DFT results

Crystal  Symmetry  System  Method  Remark  Result
CrCu₇  #225  -  r2SCAN-L  -  density of states within about 0.4 eV of the Fermi level 0.356 states/eV per atom; spin polarisation near the Fermi level -5.13 %; largest spin moment on one atom 3.493 μB
double perovskite Ba₂CaReO₆  #87  (100) facet, 8.8 Å thick layer  optB88-vdW  doubtful: it includes the strain energy of another functional's geometry  surface energy 1.3 J/m²
Sc₈As₃Te₄S  #166  neutral scandium vacancy (next to 3 As and 3 Te), cell size N_atoms = 32  HSE06  -  density of states within about 0.4 eV of the Fermi level 0.337 states/eV per atom
In₂AlN₂As  #44  (100) facet, 7.3 Å thick layer  r2SCAN  -  ionization potential 5.4 eV
RuPS  #14  tellurium on the sulfur site, sublattice concentration 1/12  DSH+SOC  -  theoretical widest gap near the Fermi level 1.069 eV; theoretical gap between filled and empty levels 1.069 eV
Ti₂MoAl  #123  neutral titanium vacancy, 32-atom supercell, referenced to the pure elements  PBEsol  -  formation energy 3.5 eV
Co3Al3Si  R-3m  Bi substituting for Si, 1 in 4  LDA  doubtful: it includes the strain energy of another functional's geometry  substitution energy 2.8 eV
shandite Co₃Sn₂Se₂  #166  neutral antisite cobalt on the selenium sublattice, cell size N_atoms = 28  LDA  -  density of states within about 0.4 eV of the Fermi level 0.968 states/eV per atom; spin polarisation near the Fermi level -16.12 %; largest spin moment on one atom 1.721 μB
YAl  -  (001) film, about 11 Å thick  MGGAC  -  density of states within about 0.2 eV of the Fermi level 0.691 states/eV per atom
Ca2PbI6  R-3m  -  HSE06+D3(BJ)  -  theoretical widest gap near the Fermi level 3.319 eV; theoretical gap between filled and empty levels 3.319 eV
CuBiO₃  #62  -  PBEsol+DMFT  -  largest lasting moment of a d shell in the paramagnet 0.121 μB; largest instantaneous moment of a d shell 0.808 μB; mass enhancement of the quasiparticles 1.143
ZrAu₂Ga  #225  (110) facet, 4.6 Å thick layer  PBEsol+SOC  -  density of states within about 0.2 eV of the Fermi level 0.777 states/eV per atom